cerussite (lead(II) carbonate)
functional: r²SCAN
cohesive energy: 5.28 eV per atom
lab value: cohesive energy 2358.3 kJ/mol (298.15 K, atomisation enthalpy at 298 K)

monoclinic germanium monophosphide
functional: r²SCAN+rVV10
cohesive energy: 3.82 eV per atom

zinc selenite (ZnSeO3) (#61)
functional: r²SCAN+rVV10
cohesive energy: 3.82 eV per atom

Hf5Sn3 (#193), on the r2SCAN structure
functional: RPA
cohesive energy: 5.63 eV per atom

wolframite indium orthoniobate
functional: r²SCAN
cohesive energy: 5.85 eV per atom

SrBi2O6 (#162)
functional: r²SCAN+rVV10
cohesive energy: 4.23 eV per atom

D023 zirconium trialuminide (#139)
functional: r²SCAN+rVV10
cohesive energy: 4.83 eV per atom

CsCl-type YIr
functional: r²SCAN+rVV10
cohesive energy: 6.81 eV per atom